DFT results

When TiMoN (space group #129) is calculated with PET-OMat-S (machine-learned potential), the formation enthalpy is -1.07 eV atom⁻¹.
We ran r²SCAN+D4 on ordered Mg0.8Zn0.2S (space group #160) (remark: doubtful: it includes the strain energy of another functional's geometry) and found that its formation enthalpy is -1.57 eV atom⁻¹.
When AgTlSTe (space group #24) is calculated with GGA-PBEsol, the formation enthalpy is -0.09 eV atom⁻¹.
When ordered YSc0.5In0.5N2 (space group #47) is calculated with vdW-DF3-opt2, the formation enthalpy is -1.43 eV atom⁻¹.
When ScPdIn (space group #63) is calculated with GGA-PBEsol, the formation enthalpy is -0.73 eV atom⁻¹.
We ran PET-OMat-S (machine-learned potential) on ordered Cr3Al0.5Ga0.5N (space group #225) and found that its formation enthalpy is -0.30 eV atom⁻¹.
We ran LDA on Y2Ge2O7 (yttrium pyrogermanate) (space group #12) and found that its formation enthalpy is -2.93 eV atom⁻¹.
When SnSi2 (space group #12) is calculated with HSE06 (remark: doubtful: it includes the strain energy of another functional's geometry), the formation enthalpy is 0.11 eV atom⁻¹.
When Zr3NbPd2 (space group #123) is calculated with AM05 (remark: doubtful: it includes the strain energy of another functional's geometry), the formation enthalpy is -0.40 eV atom⁻¹.
We ran r²SCAN+rVV10 on HfTi2NbN4 (space group #25) (remark: doubtful: it includes the strain energy of another functional's geometry) and found that its formation enthalpy is -1.77 eV atom⁻¹.
When Mg3Hg2ZnS6 (space group #156) is calculated with r²SCAN, the formation enthalpy is -1.05 eV atom⁻¹.
We ran GGA-PBEsol on PtNiCu2 (space group #119) and found that its formation enthalpy is -0.06 eV atom⁻¹.